[HSE] AlBN2 [P-4m2], neutral N vacancy (next to 2 Al and 2 B), supercell size: 32 atoms, reference: pure elements (remark: doubtful: it includes the strain energy of another functional's geometry): formation energy = 5.2 eV
[r²SCAN] Ga7AlP8 [Cm], neutral P vacancy (site 1 of 8), supercell size: 32 atoms, reference: pure elements: formation energy = 3.0 eV
[OFR2] HfTiNi2Cu2In2 [P-4m2], neutral Ti-on-Hf antisite, 32-atom cell, from the pure elements (remark: doubtful: it includes the strain energy of another functional's geometry): formation energy = 0.3 eV
[SevenNet-l3i5 (machine-learned potential)] CdZnS2 [P3m1], neutral Cd vacancy (site 3 of 3), supercell size: 36 atoms, reference: pure elements: formation energy = 3.3 eV
[r²SCAN] Ge4STe3 [Cm], neutral Te vacancy (site 1 of 4), supercell size: 32 atoms, reference: pure elements: formation energy = 1.7 eV
[HSE] Cd5Zn5S8Se2 [Cm], neutral Zn vacancy (site 5 of 5), supercell size: 40 atoms, reference: pure elements (remark: doubtful: it includes the strain energy of another functional's geometry): formation energy = 5.1 eV
[PET-OMat-S (machine-learned potential)] Mg2LaNi9 [R-3m], neutral Ni vacancy (site 1 of 3), supercell size: 36 atoms, reference: pure elements: formation energy = 1.6 eV
[HSE] Sr2PdIn2Sn4 [I4/mmm], neutral interstitial Pd, supercell size: 36 atoms, reference: pure elements (remark: doubtful: it includes the strain energy of another functional's geometry): formation energy = -0.3 eV
[HSE06+D3(BJ)] AsNbO4 [P-1], neutral Cu interstitial, 36-atom cell, from the pure elements (remark: doubtful: it includes the strain energy of another functional's geometry): formation energy = 1.9 eV
[r2SCAN+D3(BJ)-ATM] Sr2LaInTe4 [P2/m], neutral Sr vacancy (site 1 of 2), supercell size: 32 atoms, reference: pure elements (remark: doubtful: it includes the strain energy of another functional's geometry): formation energy = 4.4 eV
[SevenNet-l3i5 (machine-learned potential)] ScAuSi [P-6m2], neutral Sc vacancy (site 2 of 2), 24-atom cell, from the pure elements: formation energy = 2.0 eV
[r2SCAN-L] Zr2NiAu3Al2 [P3m1], neutral Al antisite on the Ni site, supercell size: 32 atoms, reference: pure elements (remark: doubtful: it includes the strain energy of another functional's geometry): formation energy = 0.8 eV
[r²SCAN] La2Zn3InAl4 [P-4m2], neutral In antisite on the La site, supercell size: 30 atoms, reference: pure elements: formation energy = 3.6 eV
[HSE] In6PAs4Sb [P3m1], neutral In vacancy (site 5 of 6), supercell size: 36 atoms, reference: pure elements (remark: doubtful: it includes the strain energy of another functional's geometry): formation energy = 2.4 eV
[r2SCAN+D3(BJ)] RbBeCl3 [C2/m], neutral interstitial Cl, supercell size: 30 atoms, reference: pure elements (remark: doubtful: it includes the strain energy of another functional's geometry): formation energy = 0.9 eV
[r2SCAN+SOC] Y3Ru3Ga8 [C2/m], neutral Ga antisite on the Ru site (6-fold site), supercell size: 28 atoms, reference: pure elements (remark: doubtful: it includes the strain energy of another functional's geometry): formation energy = 0.3 eV
[SevenNet-0 (machine-learned potential)] Ag3In2GaSe6 [C2], neutral In antisite on the Ag site (site 1 of 4), supercell size: 24 atoms, reference: pure elements: formation energy = -0.2 eV
[r²SCAN] LaTi2Rh2 [I4/mmm], neutral Ti vacancy, supercell size: 25 atoms, reference: pure elements: formation energy = 2.3 eV
[GGA-PBEsol] CaAu6Ga2 [P-31m], neutral Ca-on-Ga antisite, 27-atom cell, from the pure elements: formation energy = -0.6 eV
[GGA-PBEsol] Co8Ni [I4/mmm], neutral Ni antisite on the Co site (next to 10 Co and 2 Ni), supercell of 27 atoms, under cobalt-rich conditions: formation energy = -0.2 eV
[MACE-MPA-0 (machine-learned potential)] TaRuCoGa [F-43m], neutral Ga antisite on the Ru site, supercell size: 32 atoms, reference: pure elements: formation energy = 1.7 eV
[r²SCAN] Cs2Hg3I8 [Cm], neutral Cs vacancy, 26-atom cell, from the pure elements: formation energy = 4.8 eV
[GGA-PBEsol] SrIr6SiAs3 [P-6m2], neutral Ir vacancy (10-fold site), supercell size: 33 atoms, reference: pure elements: formation energy = 0.6 eV
[r²SCAN] LaAu2Zn2 [I4/mmm], neutral Au vacancy, 25-atom cell, from the pure elements: formation energy = 1.6 eV
[SOGGA11] Ba2Mg4GaSn3 [P-4m2], neutral Mg vacancy (site 3 of 3), 30-atom cell, from the pure elements (remark: doubtful: it includes the strain energy of another functional's geometry): formation energy = 1.0 eV
[r²SCAN] Ca2PtNiN [P4/mmm], neutral Ca vacancy, 30-atom cell, from the pure elements: formation energy = 4.0 eV
[r²SCAN] In3Ga3S8 [Imm2], neutral Ga vacancy (6-fold site), supercell size: 28 atoms, reference: pure elements: formation energy = -0.5 eV
[r2SCAN+rVV10] PbCd2STe2 [P3m1], neutral Cd vacancy (next to 4 Te), supercell size: 24 atoms, reference: pure elements (remark: doubtful: it relaxed to a cell whose proportions differ from the given one's by over 8%): formation energy = 2.5 eV
[AM05] Y3TaPt12 [P4/mmm], neutral Pt antisite on the Y site (site 2 of 2), supercell size: 32 atoms, reference: pure elements (remark: doubtful: it includes the strain energy of another functional's geometry): formation energy = 4.7 eV
[HSE] Nb5GaSb2 [C2/c], neutral Nb antisite on the Sb site, supercell size: 32 atoms, reference: pure elements (remark: doubtful: it includes the strain energy of another functional's geometry): formation energy = 1.7 eV
[r²SCAN] La2Pd4P3 [C2], neutral Pd vacancy (4-fold site), 36-atom cell, from the pure elements: formation energy = 1.5 eV
[r²SCAN] LaPd4B [P6/mmm], neutral Pd antisite on the La site (6-fold site), supercell size: 36 atoms, reference: pure elements: formation energy = 4.1 eV